Calculated properties

[r²SCAN shifted to the HSE06 gap] BaAlGeH (space group P3m1): long-wavelength refractive index = 3.44, ion-clamped dielectric constant = 11.8, 589 nm refractive index = 4.71, long-wavelength birefringence = 0.362, optical anisotropy Δn (589 nm) = 1.282, direct absorption onset at α = 1 μm⁻¹ = 1.64 eV